Simulation summary

HSE06 gives Ag5BiTe6 (space group C2/m) a near-Fermi-level density of states (DOS, window half-width ≈ 0.4 eV) of 0.481 states/eV per atom.
PBEsol predicts that a S substitutional on O (S_O) (4-fold site) in pyrochlore manganese pyroantimonate (1 in 28) (remark: not the ground state; doubtful: the moment doesn't fit the electron count, so bands are partly filled on this k-mesh) has a near-Fermi-level density of states (DOS, window half-width ≈ 0.4 eV) of 0.143 states/eV per atom, a spin polarization around the Fermi energy of 86.41 %, a cell spin magnetic moment of 39.67 μ_B and a maximum site-projected spin moment of 4.343 μ_B.
GAM gives AgCaGe2 (space group Pnma, #62) a near-Fermi-level density of states (DOS, window half-width ≈ 0.4 eV) of 0.296 states/eV per atom.
HISS gives neutral C in an interstitial position (C_i) in AuPtMg2Ba (space group I4mm, #107) (25-atom cell) a near-Fermi-level density of states (DOS, window half-width ≈ 0.4 eV) of 0.325 states/eV per atom.
r2SCAN+SOC gives the neutral Os self-interstitial (Os_i) in Os2YSi2 (space group I4/mmm, #139) (25-atom cell) a near-Fermi-level density of states (DOS, window half-width ≈ 0.4 eV) of 0.494 states/eV per atom.
r2SCAN+rVV10 gives Co2La5Ge (space group Fmmm, #69) a near-Fermi-level density of states (DOS, window half-width ≈ 0.4 eV) of 0.862 states/eV per atom.
r2SCAN+D3(BJ)-ATM predicts that an As substitutional on Te (As_Te) in Hf3S3Se2Te (space group P3m1, #156) (1 in 4) has a near-Fermi-level density of states (DOS, window half-width ≈ 0.4 eV) of 0.100 states/eV per atom.
HSE06 gives GaZr4C2P (space group P-6m2, #187) a near-Fermi-level density of states (DOS, window half-width ≈ 0.4 eV) of 0.297 states/eV per atom.
HSE06 gives a Cd substitutional on In (Cd_In) (site 3 of 3) in GaIn8Ca2 (space group Cmmm, #65) (1 in 24) a near-Fermi-level density of states (DOS, window half-width ≈ 0.4 eV) of 0.409 states/eV per atom.
PBEsol gives a neutral In vacancy (site 1 of 2) in YIn3Te4 (space group R-3m) (32-atom cell) a near-Fermi-level density of states (DOS, window half-width ≈ 0.4 eV) of 0.380 states/eV per atom.
HSE06 gives a Ta substitutional on Zr (Ta_Zr) (site 2 of 3) in Ti2Zr5N7 (space group I4/mmm, #139) (10% Ta) a near-Fermi-level density of states (DOS, window half-width ≈ 0.4 eV) of 0.324 states/eV per atom.
r2SCAN+SOC gives a neutral missing Cu atom (v_Cu) (5-fold site) in Cu2RuO5 (space group C2/m, #12) (32-atom cell) a near-Fermi-level density of states (DOS, window half-width ≈ 0.4 eV) of 0.547 states/eV per atom.